First-principles data

1. hexagonal BaPd<sub>4</sub>In<sub>6</sub> in No. 187: DFT (r2SCAN) N_5d(E<sub>F</sub>) of Ba in states/(eV·Ba atom) 0.38, N_4d(E<sub>F</sub>) of Pd in states/(eV·Pd atom) 0.20, N_5s(E<sub>F</sub>) of In in states/(eV·In atom) 0.075, N_5p(E<sub>F</sub>) of In in states/(eV·In atom) 0.29
2. hexagonal PrPdPb in No. 189: DFT (r2SCAN) N_5d(E<sub>F</sub>) of Pr in states/(eV·Pr atom) 0.50, N_4d(E<sub>F</sub>) of Pd in states/(eV·Pd atom) 0.13, N_6s(E<sub>F</sub>) of Pb in states/(eV·Pb atom) 0.031, N_6p(E<sub>F</sub>) of Pb in states/(eV·Pb atom) 0.28
3. orthorhombic Y<sub>3</sub>ZnTe<sub>2</sub> in No. 71: r2SCAN+rVV10 N_4d(E<sub>F</sub>) of Y in states/(eV·Y atom) 0.70, N_3d(E<sub>F</sub>) of Zn in states/(eV·Zn atom) 0.012, N_5s(E<sub>F</sub>) of Te in states/(eV·Te atom) 0.006, N_5p(E<sub>F</sub>) of Te in states/(eV·Te atom) 0.082
4. orthorhombic Ca<sub>7</sub>Sb<sub>3</sub>N<sub>2</sub> in No. 65: DFT (r2SCAN) N_3d(E<sub>F</sub>) of Ca in states/(eV·Ca atom) 0.13, N_5s(E<sub>F</sub>) of Sb in states/(eV·Sb atom) 0.039, N_5p(E<sub>F</sub>) of Sb in states/(eV·Sb atom) 0.86, N_2p(E<sub>F</sub>) of N in states/(eV·N atom) 0.20
5. hexagonal HfNiP in No. 187: DFT (r2SCAN) N_5d(E<sub>F</sub>) of Hf in states/(eV·Hf atom) 0.97, N_3d(E<sub>F</sub>) of Ni in states/(eV·Ni atom) 0.44, N_3p(E<sub>F</sub>) of P in states/(eV·P atom) 0.081
6. cubic ScTaFe<sub>2</sub> in No. 225: DFT (r2SCAN) N_3d(E<sub>F</sub>) of Sc in states/(eV·Sc atom) 0.15, N_5d(E<sub>F</sub>) of Ta in states/(eV·Ta atom) 0.31, N_3d(E<sub>F</sub>) of Fe in states/(eV·Fe atom) 0.36
7. monoclinic ScNb<sub>5</sub>C<sub>6</sub> in No. 12: DFT (r2SCAN) N_3d(E<sub>F</sub>) of Sc in states/(eV·Sc atom) 0.15, N_4d(E<sub>F</sub>) of Nb in states/(eV·Nb atom) 0.44, N_2p(E<sub>F</sub>) of C in states/(eV·C atom) 0.16
8. trigonal ZnAlB in No. 156: DFT (r2SCAN) N_3d(E<sub>F</sub>) of Zn in states/(eV·Zn atom) 0.008, N_3p(E<sub>F</sub>) of Al in states/(eV·Al atom) 0.17, N_2p(E<sub>F</sub>) of B in states/(eV·B atom) 0.10